{"compound": "TiSi", "space_group": "Cmmm", "method": "PBEsol+DMFT", "long-time d-shell moment in the paramagnet (maximum over sites) [μB]": 0.118, "largest instantaneous d-electron local moment [μB]": 1.617, "mass enhancement m*/m": 1.133}
{"compound": "Ti2In5", "system": "(100)-oriented slab, roughly 10 Å in thickness, outermost In sites occupied by Ga", "method": "PBEsol+DMFT", "long-time d-shell moment in the paramagnet (maximum over sites) [μB]": 0.691, "largest instantaneous d-electron local moment [μB]": 1.788, "mass enhancement m*/m": 1.452}